Calculated properties

Fm-3m TiN(100) on I4/mmm Mn2Au(001) by r²SCAN+rVV10 -> work of separation 1.78 J m-2, shortest distance across the interface 1.95 Å, ΔΦ (TiN relative to Mn2Au) -1.12 eV
AlN(11-20) (P63mc) on top of Ca2SiO4(010) (Pnma) by r²SCAN+rVV10 with HSE06 band edges -> valence-band edge of AlN above that of Ca2SiO4 0.391 eV, conduction-band edge of AlN above that of Ca2SiO4 0.105 eV
P-1 HfZrO4(001) [baddeleyite (001)] on P42/mmc PtS(101) by r²SCAN+rVV10 with HSE06 band edges -> valence-band edge of HfZrO4 above that of PtS -2.24 eV, conduction-band edge of HfZrO4 above that of PtS 1.56 eV
YP(100) (Fm-3m)/NdS(100) (Fm-3m) by r²SCAN+rVV10 -> work of separation 1.91 J m-2, shortest distance across the interface 2.85 Å, ΔΦ (YP relative to NdS) 1.66 eV
W(110) (Im-3m) deposited on HfSiO4(101) (I41/amd) by r²SCAN+rVV10 with HSE06 band edges (remark: this method failed a lab check: a barrier's change between two metals on one substrate) -> n-type Schottky barrier 3.01 eV, p-type Schottky barrier 4.28 eV
TiRu(100) (Pm-3m)/ZnSb2O6(100) (P42/mnm) by r²SCAN+rVV10 -> shortest distance across the interface 1.83 Å, interface dipole -1.88 eV
SnO2(101) (P42/mnm) on top of MoS2(0001) (P63/mmc) by r²SCAN+rVV10 with HSE06 band edges -> valence-band edge of SnO2 above that of MoS2 -2.50 eV, conduction-band edge of SnO2 above that of MoS2 -1.09 eV
Sc on BP(001) by r²SCAN with HSE06 band edges (remark: this method failed a lab check: a barrier's change between two contacts on one III–V crystal; this method failed a lab check: a barrier's change between two nitrides or other such compounds on Si or Ge) -> n-type Schottky barrier 1.00 eV, p-type Schottky barrier 0.947 eV
Sc3Bi [No. 221] by r²SCAN+rVV10 -> maximum magnetic moment on an individual atom 0.82 μB, magnetisation μ0M 0.42 T, spin polarization ratio at the Fermi energy (absolute value) 42 %, energy change from FM to the most stable non-FM ordering 51 meV per magnetic atom
Ta3Al2C(100) (P4132)/MgSb2O6(001) (P42/mnm) by r²SCAN+rVV10 (remark: this method failed a lab check: work of separation) -> work of separation 4.51 J m-2
Ba2LaN2Br [No. 164] by r²SCAN+rVV10 -> E_form -1.48 eV per atom
WC(11-20) (P-6m2)/W5Si3(101) (I4/mcm) by r²SCAN+rVV10 -> work of separation 5.53 J m-2, shortest distance across the interface 1.95 Å, ΔΦ (WC relative to W5Si3) 0.285 eV
ZnS(110) (F-43m) on top of K2PtS2(011) (Immm) by r²SCAN+rVV10 with HSE06 band edges -> valence-band edge of ZnS above that of K2PtS2 -1.33 eV, conduction-band edge of ZnS above that of K2PtS2 -0.329 eV
W(110) (Im-3m)/ZrSiO4(110) (I41/amd) by r²SCAN+rVV10 (remark: this method failed a lab check: work of separation) -> work of separation 1.73 J m-2
Al0.625Ga0.375N/Al0.125Ga0.875N on GaN(0001) by HSE06 with spin–orbit coupling (remark: this method failed a lab check: barrier for holes) -> valence-band edge of Al0.625Ga0.375N above that of Al0.125Ga0.875N -0.248 eV
InAs(110) (F-43m) on top of Ga7Te10(01-12) (R32) by r²SCAN+rVV10 with HSE06 band edges -> valence-band edge of InAs above that of Ga7Te10 0.314 eV, conduction-band edge of InAs above that of Ga7Te10 -0.883 eV
Fm-3m RbBr(100) on P-1 Ca2V2O7(100) by r²SCAN+rVV10 -> work of separation 0.622 J m-2, shortest distance across the interface 2.78 Å, interface dipole -0.802 eV
Au(111) (Fm-3m)/YZn(111) (Pm-3m) by r²SCAN+rVV10 -> work of separation 3.16 J m-2, shortest distance across the interface 2.64 Å, ΔΦ (Au relative to YZn) 2.72 eV
TiAl(101) (P4/mmm) deposited on CaO(100) (Fm-3m) by r²SCAN+rVV10 with HSE06 band edges (remark: this method failed a lab check: a barrier's change between two metals on one substrate) -> n-type Schottky barrier 1.68 eV, p-type Schottky barrier 3.64 eV
interface of Ga0.3125In0.6875As with In0.625Al0.1875Ga0.1875As, pseudomorphic on In0.625Al0.375As(001) by HSE06 with spin–orbit coupling -> conduction-band edge of In0.625Al0.1875Ga0.1875As above that of Ga0.3125In0.6875As 0.241 eV, valence-band edge of Ga0.3125In0.6875As above that of In0.625Al0.1875Ga0.1875As 0.134 eV, calculated Eg(In0.6875Ga0.3125As) 0.464 eV, calculated Eg(In0.625Al0.1875Ga0.1875As) 0.838 eV
MnF2(100) (P42/mnm)/Sr2NI(10-11) (R-3m) by r²SCAN+rVV10 -> work of separation 0.581 J m-2, shortest distance across the interface 2.47 Å, interface dipole -0.158 eV
MoB(001) (I41/amd)/AlInP2(100) (P-4m2) [zincblende (110)] by r²SCAN+rVV10 (remark: this method failed a lab check: work of separation) -> work of separation 1.86 J m-2
Ga4Ti7O20 [No. 12] by DFT-r2SCAN -> calculated band gap 2.50 eV
a-Ga2O3/4H-SiC by r²SCAN with hybrid band edges (remark: a learned potential made the glass) -> valence-band offset ΔEv (barrier for holes) 2.56 eV [measured: the interface of SiC with Ga2O3 (amorphous): valence band offset 2.8 eV (SiC's edge is the higher, amorphous Ga2O3 with 6H-SiC, by PVD, XPS Kraut method)]